Calculated properties

compound & system & theory & remark & result \\
\hline
amorphous Si3N4 surface terminated with 4.3 NH2 and 4.3 NH per nm² & etch step (*N)2(*NH)Si(NH2) + HF(g) + HF(g) → (*N)2SiF(NH2)···*NH2 + HF(g) (HF adding across the Si-N back bond (to *NH), with a second HF as the proton's relay), at the Si that starts bonded to N at 1.71, N at 1.71, N at 1.81 and N at 1.85 Å, 1.16 nm² cell & r2SCAN+rVV10 & one patch of a glass that a learned potential made; one site of one small amorphous model; the surface is metastable, as it has a lower form & calculated gap between the highest occupied and lowest unoccupied levels of the thin slab before reaction, including surface states 3.74 eV \\
hydroxylated (101) face of α-cristobalite (SiO2) bearing 4.9 Q³ silanols per nm² & etch step (*CH2)(*O)2SiF + H2O(g) → (*CH2)(*O)SiF(OH) + *OH (H2O breaking the Si-O back bond; CH2 in place of one of the site's O neighbours), A_cell = 1.63 nm² & HSE06-D3(BJ)//r2SCAN+rVV10 & - & calculated gap between the highest occupied and lowest unoccupied levels of the thin slab before reaction, including surface states 7.75 eV; vacuum-aligned HOMO level of the starting slab -9.10 eV; position of the slab's lowest empty level prior to reaction, with the vacuum level set to zero -1.35 eV; calculated electronic gap of the thin slab model at the TS geometry, counting surface states 7.06 eV; calculated post-reaction thin-slab bandgap (products adsorbed, surface states included) 7.53 eV \\
Si(100)-(2×1), with one Cl on each dimer atom & etch step (*Si)2(*SiCl)SnCl + Cl2(g) → (*Si)(*SiCl)SnCl2 + *SiCl (Cl2 breaking the Sn-Si back bond; Sn in place of the reacting Si atom), 1.18 nm² cell & HSE06-D3(BJ)//r2SCAN+rVV10 & its k-points omit Γ, so the gap may be too wide & calculated gap between the highest occupied and lowest unoccupied levels of the thin slab before reaction, including surface states 1.92 eV; vacuum-aligned HOMO level of the starting slab -6.58 eV; position of the slab's lowest empty level prior to reaction, with the vacuum level set to zero -4.66 eV; calculated post-reaction thin-slab bandgap (products adsorbed, surface states included) 2.00 eV \\
hydrogen-passivated Si0.5Ge0.5(100)-2×1 surface with a single H bonded to every dimer atom & etch step (*Ge)(*GeH)(*Si)SiH + HCl(g) → (*GeH)(*Si)SiHCl + *GeH (HCl breaking the Si-Ge back bond), silicon atom with starting bonds of 1.49 Å to hydrogen, 2.36 Å to silicon and 2.40 and 2.45 Å to germanium, losing the 2.40 Å bond, 1.22 nm² simulation cell & HSE06-D3(BJ)//r2SCAN+rVV10 & its k-points omit Γ, so the gap may be too wide; one random arrangement of the alloy & calculated gap between the highest occupied and lowest unoccupied levels of the thin slab before reaction, including surface states 2.07 eV; vacuum-aligned HOMO level of the starting slab -5.26 eV; position of the slab's lowest empty level prior to reaction, with the vacuum level set to zero -3.19 eV; calculated electronic gap of the thin slab model at the TS geometry, counting surface states 2.03 eV; calculated post-reaction thin-slab bandgap (products adsorbed, surface states included) 2.18 eV \\